First-principles data

Compound & Case & Functional & Remark & Energy of reaction with all species adsorbed separately [eV] \\
\hline
the reaction Si(CH3)3(N(C(CH3)(NCH3))(CH3))* → Me-amd* + Si(CH3)3* on Ru(0001) & Me-amd: N,N'-dimethylacetamidinate & r2SCAN+rVV10//rev-vdW-DF2 & not checked against measurements & -1.03 \\
*NHN → *N$_{2}$ + *H over Mo(110) & - & rev-vdW-DF2 & not checked against measurements & -0.38 \\